We ran HSE06 on interstitial H at the interfaces of SiO$_{2}$ with both polar surfaces of 4H-SiC (0.6 Å into the amorphous SiO2 from interface 1, the Si face, (0001), of 4H-SiC against SiO2, bonded to 1 Si at charge +1, bonded to 1 Si at charge -1) (remark: one site in one model; this method missed its lab check; includes rebonding) and found that its vertical level above valence band of 4H-SiC (charge 0 to +1) is -0.25 eV, its relaxation energy after the vertical transition (charge 0 to +1) is 1.63 eV and its mass-weighted displacement ΔQ between the charge states (+1/0) is 3.3 amu^½ Å.